crystal & symmetry & case & method & result \\
\hline
GaIn$_3$O$_6$ & R$\bar{3}$, #148 & Si-on-Ga substitution (Si$_{\mathrm{Ga}}$), site 3a at 0 0 0 & HSE06 & transition level above valence band (+1/0) 2.97 eV; transition level below conduction band (+1/0) 0.02 eV \\
CuGa(Te$_{1-x}$Se$_x$)$_2$ (x = 0.25) & I$\bar{4}$2d, #122 & random alloy & r²SCAN+rVV10 & mixing energy 13.9 meV/atom; interaction parameter 0.149 eV per shared site; density 5.93 g/cm³; volume above Vegard's law 0.1 % \\